GFN1-xTB (tight binding) predicts that B₄PAs₂Sb (space group Pmm2) has a longitudinal speed of sound in a polycrystal of 7.548 km/s, a transverse speed of sound in a polycrystal of 4.650 km/s and an elastic Debye temperature of 640.3 K. PET-OMat-S (machine-learned potential) predicts that LaCu₅ (space group F-43m) has a longitudinal speed of sound in a polycrystal of 3.818 km/s, a transverse speed of sound in a polycrystal of 1.512 km/s and an elastic Debye temperature of 204.5 K. In the lab, LaCu5 (Haucke compound, P6/mmm) shows a Debye temperature of 258.9 K (polycrystal, calorimetric, low-temperature calorimetry). PET-OMat-S (machine-learned potential) predicts that NbIrCo4 (space group F-43m) has a longitudinal speed of sound in a polycrystal of 5.190 km/s, a transverse speed of sound in a polycrystal of 2.745 km/s and an elastic Debye temperature of 394.3 K. PET-OMAD-S (machine-learned potential) predicts that Ga₂Al₂AsP₂Sb (space group Cmm2) has a longitudinal speed of sound in a polycrystal of 5.338 km/s, a transverse speed of sound in a polycrystal of 3.007 km/s and an elastic Debye temperature of 350.9 K. PBEsol predicts that Be8Se7O (space group P3m1) has a longitudinal speed of sound in a polycrystal of 6.126 km/s, a transverse speed of sound in a polycrystal of 3.615 km/s and an elastic Debye temperature of 479.1 K. PBEsol predicts that GdGa₃O₆ (space group R3) has a longitudinal speed of sound in a polycrystal of 6.089 km/s, a transverse speed of sound in a polycrystal of 3.085 km/s and an elastic Debye temperature of 466.8 K. SOGGA gives TaW₂N₃ (space group R32) a longitudinal speed of sound in a polycrystal of 6.511 km/s, a transverse speed of sound in a polycrystal of 3.619 km/s and an elastic Debye temperature of 553.3 K. PBEsol predicts that HfCo₂Au (space group P4/mmm) has a longitudinal speed of sound in a polycrystal of 4.917 km/s, a transverse speed of sound in a polycrystal of 2.750 km/s and an elastic Debye temperature of 379.7 K. PBEsol gives Sc₄Si₃Ge (space group Cm) a longitudinal speed of sound in a polycrystal of 7.186 km/s, a transverse speed of sound in a polycrystal of 4.293 km/s and an elastic Debye temperature of 541.1 K. PET-OMat-S (machine-learned potential) predicts that CaScZn₄ (space group F-43m) has a longitudinal speed of sound in a polycrystal of 4.375 km/s, a transverse speed of sound in a polycrystal of 2.364 km/s and an elastic Debye temperature of 297.1 K. SG4 predicts that MgLa₃O (space group Pm-3m) has a longitudinal speed of sound in a polycrystal of 4.249 km/s, a transverse speed of sound in a polycrystal of 2.427 km/s and an elastic Debye temperature of 272.2 K. MACE-MPA-0 (machine-learned potential) gives Sr3CaAu (space group Pm-3m) a longitudinal speed of sound in a polycrystal of 2.972 km/s, a transverse speed of sound in a polycrystal of 1.635 km/s and an elastic Debye temperature of 150.5 K. PBEsol gives K₂Au₂SeS₃ (space group Amm2) a longitudinal speed of sound in a polycrystal of 2.813 km/s, a transverse speed of sound in a polycrystal of 1.513 km/s and an elastic Debye temperature of 172.1 K. PBEsol gives Nb2VS3 (space group R32) a longitudinal speed of sound in a polycrystal of 7.326 km/s, a transverse speed of sound in a polycrystal of 4.196 km/s and an elastic Debye temperature of 569.9 K. PBEsol predicts that TaNb2Mn3Co3Ga3 (space group Imm2) has a longitudinal speed of sound in a polycrystal of 6.119 km/s, a transverse speed of sound in a polycrystal of 3.313 km/s and an elastic Debye temperature of 472.4 K. LDA predicts that AlB3As2P2 (space group Fmm2) has a longitudinal speed of sound in a polycrystal of 8.173 km/s, a transverse speed of sound in a polycrystal of 5.053 km/s and an elastic Debye temperature of 684.3 K. PBEsol predicts that Ta₂CrTiMn₂ (space group C2/m) has a longitudinal speed of sound in a polycrystal of 5.383 km/s, a transverse speed of sound in a polycrystal of 2.622 km/s and an elastic Debye temperature of 365.8 K. PBEsol predicts that In₃AlGa₂Sb₆ (space group P31m) has a longitudinal speed of sound in a polycrystal of 3.779 km/s, a transverse speed of sound in a polycrystal of 2.080 km/s and an elastic Debye temperature of 218.3 K. SevenNet-l3i5 (machine-learned potential) predicts that MgNbCuNi (space group F-43m) has a longitudinal speed of sound in a polycrystal of 5.217 km/s, a transverse speed of sound in a polycrystal of 2.483 km/s and an elastic Debye temperature of 341.6 K. PBEsol predicts that In₃Ga₃Sb₂As₂P₂ (space group Cm) has a longitudinal speed of sound in a polycrystal of 4.320 km/s, a transverse speed of sound in a polycrystal of 2.406 km/s and an elastic Debye temperature of 268.5 K. PBEsol predicts that MnPt₇ (space group Fm-3m) (remark: not the ground state) has a longitudinal speed of sound in a polycrystal of 4.388 km/s, a transverse speed of sound in a polycrystal of 2.102 km/s and an elastic Debye temperature of 286.3 K. PBEsol predicts that CsRbSb₂STe₃ (space group P1) has a longitudinal speed of sound in a polycrystal of 1.959 km/s, a transverse speed of sound in a polycrystal of 1.051 km/s and an elastic Debye temperature of 102.1 K. PBEsol predicts that Mg₄InGaSb₂N₈ (space group Pm) has a longitudinal speed of sound in a polycrystal of 6.598 km/s, a transverse speed of sound in a polycrystal of 3.572 km/s and an elastic Debye temperature of 499.8 K. PET-OMat-S (machine-learned potential) gives InCuSb (space group F-43m) a longitudinal speed of sound in a polycrystal of 3.119 km/s, a transverse speed of sound in a polycrystal of 0.985 km/s and an elastic Debye temperature of 117.6 K.